ordered Hf0.5Zr0.5O2 in Cmmm, Se atom occupying an O lattice site, 4j position with 2 Hf + 1 Zr coordination, d_mean = 2.10 Å / r²SCAN / Bader charge of the Se atom (defect charge +6): 2.09 e / Bader charge of the Se atom (defect charge +4): 1.04 e / Bader charge of the Se atom (defect charge 0): -1.08 e
rutile magnesium fluoride in P4_2/mnm, Se atom occupying a F lattice site / r²SCAN / Bader charge of the Se atom (defect charge +5): 2.47 e / Bader charge of the Se atom (defect charge +4): 1.85 e / Bader charge of the Se atom (defect charge +3): 1.23 e / Bader charge of the Se atom (defect charge +2): 0.57 e / Bader charge of the Se atom (defect charge +1): -0.09 e / Bader charge of the Se atom (defect charge 0): -0.75 e
ferroelectric lithium tantalate, Se atom occupying an O lattice site / r²SCAN / Bader charge of the Se atom (defect charge +4): 0.96 e / Bader charge of the Se atom (defect charge +2): -0.06 e / Bader charge of the Se atom (defect charge 0): -1.02 e